First-principles data

| Crystal | Case | Functional | Remark | Result |
|---|---|---|---|---|
| a-SiOC with 9% C and no H, with a single Rh interstitial | q = +2, E_F = E_g/2 above the VBM, average of the lowest-energy sites of all cells | PBEsol on r2SCAN geometries | not checked against measurements; the glass is a bond-switching model; this method may prefer other sites | E_sol (ref. bulk Rh) 5.99 eV; solution energy relative to an isolated Rh atom -0.69 eV |
| SiH2Cl2(ads) → SiHCl2(ads) + H(ads) on Mo3Si(110) (Si termination, Cl precoverage 8.9 nm⁻²) | A = 1.35 nm² | rev-vdW-DF2 | the barrier may be too low, as DFT didn't follow the whole path | Si-H bond length in the transition state (breaking bond) 1.70 angstrom; modulus of the imaginary harmonic frequency of the transition structure on a rigid slab 95 cm⁻¹; transition-state net Bader charge of the adsorbate -0.09 e; ZPE difference between transition state and initial state -0.02 eV |
| single sulfur atom in place of Si in the top plane of the Si/Ti-terminated C54 TiSi2 (131) surface | cell edges a₀ < b₀ < c₀ | rev-vdW-DF2 | - | signed vertical distance of S above the clean slab's top atoms 0.16 angstrom; displacement Δr of S from its nominal lattice site 0.24 angstrom; shortest S–Ti distance 2.42 angstrom; shortest S–Si distance 2.67 angstrom; net charge on sulfur (Bader partitioning) -1.05 e; largest host-lattice atomic displacement u_max 0.24 angstrom |
| the aqueous cleavage of the Si-F bond of Si(SiH3)3-F (a cluster model of silicon after a halogen's etch) by OH⁻ | 6 further explicit waters, etchant at 1 mol/L, associative path | r2SCAN-D4/SMD//B3LYP-D4 | this method missed its lab check; the change with temperature is unreliable | log10 of the pseudo-first-order Eyring rate constant per bond in s⁻¹ at 80 °C and 1 mol/L etchant 9.8 |